optB86b-vdW gives monoclinic germanium monoarsenide a mass density of 5.23 g/cm³ and a formation energy with respect to competing phases of -10 meV/atom. Measurements on it find a density of 5.37 g/cm³ (SiAs type, directly measured density).

RPBE predicts that the (2-1-13) surface of Chevrel Mo3Se4 has a WF of 5.14 eV.

r2SCAN meta-GGA predicts that perovskite SrRhO3 (Pnma) has a maximum on-site magnetic moment of 0.50 Bohr magnetons, a net magnetization of 0.19 T, a spin polarization ratio at the Fermi energy (absolute value) of 100 % and an energy change from FM to the most stable non-FM ordering of 27 meV per magnetic atom.

r2SCAN meta-GGA gives ordered Mg0.8Zn0.2Se (P2_1) an average volume per atom of 25.6 Å³ per atom.

r2SCAN meta-GGA predicts that Yb2Zn17 (R-3m) has a mass density of 8.21 g/cm³, a formation energy with respect to competing phases of 0 meV/atom, an energy of cohesion of 1.77 eV atom⁻¹ and a DOS(EF) of 0.45 per eV per atom.

r2SCAN meta-GGA predicts that Y3BiS6 (P21/m) has an ε∞ (r2SCAN) of 7.54.

r2SCAN+rVV10 predicts that AgCdInS3 (C222) has a mass density of 4.88 g/cm³, a formation energy with respect to competing phases of 12 meV/atom and an energy of cohesion of 3.35 eV atom⁻¹.

G0W0@r2SCAN predicts that Na6MgTi3Si2O8(PO4)4 (P1) has a calculated smallest vertical QP gap minus fundamental QP gap (G₀W₀ without e–h interaction) of 0.01 eV.

r2SCAN meta-GGA predicts that BaSiN2 (Cmce) has a shear modulus of elasticity of 41 GPa and a Young modulus of 108 GPa.

r2SCAN meta-GGA gives TlSc15Ta16O64 (C2) an average volume per atom of 11.7 Å³ per atom.

r2SCAN+rVV10 predicts that BiCuOS (P4/nmm) has a formation energy of -0.81 eV atom⁻¹.

r2SCAN+rVV10 gives CaPbTe2 (R-3m) a magnetic moment per atom of 0.00 μB/atom.

r2SCAN+D4 gives GaSiSe (R-3m) a mass density of 4.21 g/cm³ and a formation energy with respect to competing phases of 3 meV/atom.

r2SCAN meta-GGA gives LaSnO (P4/nmm) a magnetic moment per atom of 0.00 μB/atom.

r2SCAN meta-GGA predicts that the (210) surface of A15 Mo3Ga has a WF of 4.47 eV.

r2SCAN meta-GGA predicts that the (102) surface of stannite Cu2CdGeTe4 (remark: on (102), N next to Ge, H to Te) has a DFT-r2SCAN reaction barrier for NH3 dissociation starting from the free molecule and clean surface of 0.26 eV, a DFT-r2SCAN reaction barrier for NH3 dissociation from the adsorbed molecular precursor of 1.38 eV, a transition-state (TS) energy for NH3 splitting at the r2SCAN level of 0.257 eV and a r2SCAN dissociative adsorption energy of NH3 (adjacent fragments) of 0.11 eV.

r2SCAN meta-GGA predicts that Pd6Ag3Te (P21/m) has a magnetic moment per atom of 0.00 μB/atom.

r2SCAN meta-GGA predicts that Zn3SeS2 (P3m1) has a magnetic moment per atom of 0.00 μB/atom.

r2SCAN+U predicts that Ti5RuNb18O36 (P1) (remark: the magnetic order is undecided) has a magnetic moment per atom of 0.03 μB/atom.

r2SCAN+rVV10 predicts that Ta4Nb4Ru (I4/mmm) has an average volume per atom of 17.2 Å³ per atom.

r2SCAN+U+rVV10 gives the (10-1) surface of CoP2O6 (cobalt(II) metaphosphate) (C2/c) a γ_surf of 0.91 J m-2.

r2SCAN meta-GGA gives the (11-22) surface of C14 HfAl2 (P63/mmc) a γ_surf of 1.81 J m-2.

r2SCAN meta-GGA predicts that TBCCO-2234 (Tl-2234) has a formation energy of -1.81 eV atom⁻¹.

r2SCAN+rVV10 predicts that the (101) surface of Zn2SiS4 (I-42m) has a γ_surf of 0.51 J m-2.